tin tungsten oxide SnWO5 [Pm], +3.6% axial strain along [001] at fixed cross-section by DFT-PBEsol (remark: doubtful) => conduction-band effective mass 0.42 m0
CdPbSSe [R3m] by PET-OMat-S (machine-learned potential) => lowest ω_opt(Γ) (< 0 if imaginary) 53.84 cm^-1